- WMo2S6 [Cm], neutral S-on-Mo antisite, 36-atom cell: HSE06+D3(BJ) theoretical widest gap near the Fermi level 0.608 eV, theoretical gap between filled and empty levels 0.608 eV
- monoclinic Ni3Cu4 [C2/m, monoclinic], (001) face, 5.2 Å film: PET-OMat-S (machine-learned potential) surface energy 1.97 J/m²
- rhombohedral Mo2Co2Ni3Si8 [R3m, rhombohedral], Ge substitutional on Si (Ge_Si) (site 6 of 8), 1 in 24: PBEsol density of states within about 0.4 eV of the Fermi level 0.450 states/eV per atom
- trigonal BaMgBiH [P3m1, trigonal], (11-20) face, 7.2 Å film: PBEsol theoretical smallest direct gap 1.161 eV